Calculated properties

- metathesis reaction GaHF2 + AlH3 → GaH2F + AlH2F in the gas phase: ωB97X-D3(BJ) Ga-H bond length in the first product (bond formed by the reaction) 1.55 Å, Mayer bond order (MBO) of the newly formed Ga–H bond in the first product 0.96, Hirshfeld stockholder charge on the first product's gallium atom 0.54 e, r_Al–F (new bond in product 2) 1.66 Å, BO_Mayer(Al–F) of the new bond in product 2 1.08, q_Hirshfeld(Al) in product 2 0.61 e